First-principles data

Formula; Symmetry; Case; Method; Remark; Spin density integrated over the atom's Voronoi cell [electrons]
Si-I; -; Sn–vacancy pair (Sn_Si–V_Si), charge +1, spin 1/2, about C2h symmetry, nucleus: Si with 4 Si at 2.35 to 2.36 Å, 3.89 Å from the atom with the most spin, mean of 4 alike; r2SCAN on HSE06 geometries; sensitive to the k-mesh; 0.020
4H-SiC; P63mc; F–P complex (F_C–P_Si), 4H polytype, charge +1, spin 1/2, on the hexagonal site of Si and the quasi-cubic site of C, about C1 symmetry, nucleus: C with 1 P at 1.87 Å and 3 Si at 1.88 to 1.91 Å, 4.88 Å from the atom with the most spin; r2SCAN on HSE06 geometries; -; 0.032